Simulation summary

Ta2ReS5Se (Cm), neutral Ta vacancy, 36-atom cell, from the pure elements by optB88-vdW (remark: doubtful: it includes the strain energy of another functional's geometry) -> ΔEf 6.49 eV
Mo3W2Ta (P4/mmm), neutral vacant tungsten site, relative to the pure elements, supercell of 24 atoms by PBEsol (remark: doubtful) -> ΔEf 4.06 eV